DFT results

r²SCAN on r²SCAN+rVV10 geometries predicts that a T-phase (P42/nmc) ZrO2 (101) film with 6 layers of metal ions and vacuum on both sides (indexed on a 3.6 × 3.6 × 5.2 Å cell, bare, doped with 1 N for O and 1 F for O per 45 Å² cell, dopants in the outermost cation layer) (remark: not checked against measurements) has a solution energy (taking up HF and NH3 and giving off H2O) of 0.977 eV per N and a change on doping in the vacuum-level step (face near the dopants minus far face) of -0.24 eV.